## cubic indium oxide, Ti_In-C_O associate
HSE06 hybrid DFT results
remark: C_O–Ti_In(+7) has rearranged away from the named sites; the host may rearrange around C_O–Ti_In(+7); C_O–Ti_In(+7) may not be converged; C_O(+6) may not be converged
binding energy for (C_O-Ti_In)^••••••• formed from C_O^•••••• + Ti_In^• (energy released on pairing): -1.03 eV

## monoclinic ZrO2 (P21/c), Sc on Zr's site next to Ti on Zr's site
HSE06 hybrid DFT results
binding energy for Fermi energy at mid-gap (energy released on pairing): 0.10 eV
binding energy for Fermi energy at the conduction band edge (energy released on pairing): -0.26 eV
binding energy for neutral defects (energy released on pairing): 0.08 eV